Calculated properties

DFT-PBEsol predicts that the (010) surface of TiGeSi (Fdd2) (6.5 Å film) has a density of states within about 0.2 eV of the Fermi level of 0.997 states/eV per atom.
DFT-PBE gives a film with its surfaces parallel to the (111) planes of Cu (about 8 Å thick, with Pd for the outermost Cu) a density of states within about 0.2 eV of the Fermi level of 0.410 states/eV per atom.
DFT (LDA) predicts that the (11-20) surface of TaN (P-6m2) (8.7 Å film) has a density of states within about 0.2 eV of the Fermi level of 0.511 states/eV per atom.
DFT (r2SCAN) predicts that the (100) facet of AgCuAl (Imm2) (7.6 Å film) has a density of states within about 0.2 eV of the Fermi level of 0.242 states/eV per atom.
DFT-PBE gives the (10-10) facet of L1₁-ordered PtCu (3.9 Å film) a density of states within about 0.2 eV of the Fermi level of 0.874 states/eV per atom.
DFT (r2SCAN) predicts that the (110) facet of TiCo2Be (Fm-3m) (3.9 Å film) has a density of states within about 0.2 eV of the Fermi level of 0.743 states/eV per atom.
DFT-PBE gives the (100) facet of TiIrO4 (I-4m2) (7.7 Å film) a density of states within about 0.2 eV of the Fermi level of 0.349 states/eV per atom.
DFT-PBE gives the (010) facet of ordered Hf0.5Zr0.5Si (Pmc2_1) (15.7 Å film) a density of states within about 0.2 eV of the Fermi level of 0.551 states/eV per atom.
DFT-PBE predicts that the (010) surface of RuGeO4 (Cmmm) (9.5 Å film) has a density of states within about 0.2 eV of the Fermi level of 0.561 states/eV per atom.
DFT-PBE predicts that the (010) facet of ScCoSi (Pnma) (5.9 Å film) has a density of states within about 0.2 eV of the Fermi level of 0.674 states/eV per atom.
DFT-PBEsol gives the (100) facet of SrYCoO4 (I4mm) (9.2 Å film) a density of states within about 0.2 eV of the Fermi level of 0.419 states/eV per atom.
DFT (LDA) gives MgPb (Pmma) (remark: doubtful: the k-mesh, or the interpolation on it, may be too coarse) a density of states within about 0.2 eV of the Fermi level of 0.382 states/eV per atom.
vdW-DF-cx predicts that Cu3Sn (P63/mmc) has a density of states within about 0.2 eV of the Fermi level of 0.259 states/eV per atom.
revPBE gives the (010) facet of CoNiAl2 (Pmc2_1) (4.9 Å film) a density of states within about 0.2 eV of the Fermi level of 0.470 states/eV per atom.
DFT-PBEsol predicts that the (100) surface of CrMn2Se3 (Immm) (5.6 Å film) has a density of states within about 0.2 eV of the Fermi level of 0.688 states/eV per atom, a spin polarisation near the Fermi level of 20.27 % and a largest spin moment on one atom of 3.900 μB.
DFT-PBEsol gives the (0001) facet of hexagonal CuS (13.5 Å film) a density of states within about 0.2 eV of the Fermi level of 0.222 states/eV per atom.
rev-vdW-DF2 predicts that MnFeP2S6 (C2) has a density of states within about 0.2 eV of the Fermi level of 0.716 states/eV per atom, a spin polarisation near the Fermi level of -3.73 % and a largest spin moment on one atom of 3.862 μB.
DFT (r2SCAN) gives the (010) facet of CoWP (Pnma) (5.6 Å film) a density of states within about 0.2 eV of the Fermi level of 0.848 states/eV per atom.
DFT-PBE predicts that the (10-10) facet of Hf2NbN3 (P-3m1) (8.3 Å film) has a density of states within about 0.2 eV of the Fermi level of 0.465 states/eV per atom.
r2SCAN+rVV10 predicts that CoMoS2Se2 (Cm) has a density of states within about 0.2 eV of the Fermi level of 0.682 states/eV per atom.
PW91 gives the (010) surface of FeNiB (Ima2) (10.0 Å film) a density of states within about 0.2 eV of the Fermi level of 0.831 states/eV per atom, a spin polarisation near the Fermi level of -42.62 % and a largest spin moment on one atom of 2.511 μB.
DFT-PBEsol gives the (010) surface of Ba2SrSi6 (C2/m) (4.0 Å film) (remark: doubtful) a density of states within about 0.2 eV of the Fermi level of 0.532 states/eV per atom.
PBE+D2 predicts that Heusler LiAg2Sn (Fm-3m) has a density of states within about 0.2 eV of the Fermi level of 0.228 states/eV per atom and a mean Fermi velocity of 12.14 10⁵ m/s.
DFT (LDA) predicts that LaCoSi (P4/nmm) has a density of states within about 0.2 eV of the Fermi level of 0.541 states/eV per atom, a spin polarisation near the Fermi level of 30.46 % and a largest spin moment on one atom of 0.327 μB.
rev-vdW-DF2 gives TiS2 (P-3m1) a density of states within about 0.2 eV of the Fermi level of 0.179 states/eV per atom and a mean Fermi velocity of 3.386 10⁵ m/s.
DFT (r2SCAN) gives the (110) facet of ZrTaC2 (P4/mmm) (4.6 Å film) a density of states within about 0.2 eV of the Fermi level of 0.276 states/eV per atom.
DFT-PBEsol gives the (110) facet of LaGaSb2 (C222_1) (8.5 Å film) (remark: doubtful) a density of states within about 0.2 eV of the Fermi level of 0.405 states/eV per atom.
DFT-PBEsol predicts that the (110) facet of Li2AuGa (F-43m) (4.4 Å film) has a density of states within about 0.2 eV of the Fermi level of 0.282 states/eV per atom.
DFT-PBE predicts that an isolated sheet of PdTaNbSe6 (Cm) (2 layers) has a density of states within about 0.2 eV of the Fermi level of 0.178 states/eV per atom.
DFT-PBE predicts that the (0001) facet of Pt2Ga3 (P-3m1) (5.3 Å film) (remark: doubtful) has a density of states within about 0.2 eV of the Fermi level of 0.288 states/eV per atom.
DFT (r2SCAN) gives the (100) facet of NiFe (C2/m) (8.1 Å film) a density of states within about 0.2 eV of the Fermi level of 0.872 states/eV per atom, a spin polarisation near the Fermi level of -65.61 % and a largest spin moment on one atom of 3.033 μB.
DFT (r2SCAN) gives the (110) facet of V5S4 (I4/m) (12.5 Å film) a density of states within about 0.2 eV of the Fermi level of 0.828 states/eV per atom.